Computed values

| Formula | Symmetry | Case | Method | Sb Mössbauer shift δ (w.r.t. InSb) [mm/s] | Quadrupolar coupling constant at the Sb nucleus [mm/s] | EFG V_zz (Sb) [×10²¹ V/m²] | Asymmetry parameter of the electric field gradient at Sb |
|---|---|---|---|---|---|---|---|
| Ag4Sb3S8 | R-3m | 121Sb Mössbauer spectrum | r2SCAN meta-GGA | -5.66 | -2.01 | 4.58 | 0.06 |
| Y2Pt4Ge3Sb | P-4m2, tetragonal | 121Sb Mössbauer spectrum | r2SCAN meta-GGA | 0.35 | 4.31 | -9.82 | 0.00 |